Computed values

The band of the Si-O stretch of OH bonded to Si (one mode per cell) at the reacting site after the step O-HfCl3* + H2S → O-HfCl2(SH)* + HCl (earlier: HfCl4 binds at O-H and loses Cl as HCl) on (101)-oriented alpha-cristobalite SiO2 with 4.9 Q3 Si-OH surface sites per nm² (cell area 1.6 nm²) was studied in DFT (PBEsol) (remark: not checked against measurements; the product may have lower forms; rough, from few k-points), where its infrared intensity (per cell, summed over both in-plane directions) equals 170 km/mol.